First-principles data

Task: estimate the r²SCAN+rVV10 result for the (102) surface of ZnSiAsP (I212121).
Answer: γ_surf 1.04 J m⁻²

Task: estimate the DFT (r2SCAN) result for a (310)-oriented ordered Zr0.8Ti0.2N surface (I4/m).
Answer: work function 2.21 eV